Calculated properties

Ir4FeSi2 in R-3m, no. 166 by PET-OMat-S (machine-learned potential) (remark: without LO-TO splitting) -> highest Γ-point phonon frequency 330 cm-1
RhNi3 in Pmmn by MS-B86bl (remark: doubtful: it includes the strain energy of another functional's geometry) -> E_form 0.05 eV per atom
CoPdSi in P63/mmc by SevenNet-l3i5 (machine-learned potential) -> cell volume per atom 12.4 A^3/atom
Zn5S2Se2Te in R3m by PET-OMat-S (machine-learned potential) (remark: without LO-TO splitting) -> highest Γ-point phonon frequency 238 cm-1
InCuPdHf in F-43m, no. 216 by HSE -> density of states within about 0.2 eV of the Fermi energy 0.261 states/eV per atom, average electron speed at the Fermi level 6.495 10⁵ m/s
Nb2AgCo3 in R-3m by MACE-MPA-0 (machine-learned potential) (remark: without LO-TO splitting) -> highest Γ-point phonon frequency 315 cm-1
AgNa5As2 in R-3m, no. 166 by PET-OMat-S+D3(BJ) (machine-learned potential) (remark: without LO-TO splitting) -> highest Γ-point phonon frequency 227 cm-1
Sc8Si2N2Se3S in C2/m, no. 12 by GGA-PBEsol -> E_form -1.44 eV per atom